Calculated properties

Calculations on Zr_i at the 90° Shockley partial in Si [Fd-3m] (Burgers vector 1/6⟨112⟩, line along ⟨110⟩, glide plane (111), core structure: glide set, with the double-period reconstruction, one defect per 15.4 Å of line) with r2SCAN yield a d_min(Zr–X) in bulk, X = any neighboring atom, charge state +1 of 2.52 Å, a Löwdin partial charge of Zr in the bulk for the +1 charge state of 0.15 e and a Hirshfeld μ(Zr), bulk site, charge state +1 of 0.88 μB.